Computed values

| Crystal | Case | Theory | Remark | Result |
|---|---|---|---|---|
| AlF adsorbed on the Mo(321) surface | - | rev-vdW-DF2 | - | vibrational zero-point energy change accompanying adsorption 0.04 eV; net charge of the adsorbed species by Bader analysis 0.30 e; ΔΦ upon adsorption (1 adsorbate per 1.11 nm²) 0.53 eV; harmonic ν_max of the adsorbate 774 cm⁻¹ |
| amorphous indium gallium zinc oxide with an atomic ratio of In:Ga:Zn = 4:1:1 | O atom (bonded to 2 In and 2 Zn; 2.98 Å from the defect) at interstitial H (charge -1; as a hydroxyl; nearest metals Zn at 2.3 Å, In at 2.5 Å, In at 2.6 Å, In at 2.6 Å and In at 2.8 Å) | HSE06 on r2SCAN geometries | such values missed their lab check; a learned potential made the glass; it may ionize in a larger cell; metals trap two of the electrons, and in HSE06 such forms are almost never as stable as charge +1 | ¹⁷O C_Q 2.08 MHz |
| the reaction CH3N(CH)CH3* → CH3N(C)CH3* + H* on Al/Co-terminated CoAl(110) | - | harmonic transition-state theory on rev-vdW-DF2 | this method missed its lab check on barriers; the saddle is mainly another motion than the bond's breaking | base-10 logarithm of the forward reaction rate constant in s⁻¹ at 200 °C 11.6; base-10 logarithm of the forward reaction rate constant in s⁻¹ at 300 °C 11.9; base-10 logarithm of the forward reaction rate constant in s⁻¹ at 400 °C 12.1; log10 of the reverse rate coefficient in s⁻¹ per surface site at 300 °C, for unit coverages of the reacting species -0.7 |
| non-crystalline SiO2 with 4.1 surface OH groups per square nanometer | reaction C3H9Si* + H2O → C3H10OSi + H* at a full inhibitor layer of (dimethylamino)trimethylsilane (bound by SiMe3(NMe2) + H* → SiC3H9* + C2H7N; 2.8 per nm²), 1.45 nm² surface unit cell, gas-phase pressure of 10 Pa | transition-state theory on rev-vdW-DF2//r2SCAN+rVV10 | r2SCAN+rVV10 missed its lab check on layers' densities and losses; one patch of a glass that a learned potential made; the loss may only thin the layer; the slab has a lower form | log10 of the net turnover frequency in s⁻¹ at 150 °C, neglecting competing reactions -13.5; log10 of the net turnover frequency in s⁻¹ at 250 °C, neglecting competing reactions -10.8; log10 of the net turnover frequency in s⁻¹ at 350 °C, neglecting competing reactions -8.9; log10 of the net turnover frequency in s⁻¹ at 450 °C, neglecting competing reactions -7.6 |